{"formula": "Sr3PN", "sg": "#8", "xc": "DFT (PBEsol)", "remark": "doubtful: the cell and its end members may not have kept one structure", "energy of mixing ΔE_mix (reference states: Sr3N2 and Sr3P2, both in space group C2/m) [meV/atom]": 89.35}